Calculated properties

Task: estimate the DFT-PBEsol result for Ga on Si's site in diamond cubic Si (Fd-3m) (charge -1).
Answer: Ga self-force constant (same in all directions) 10.8 eV/Å²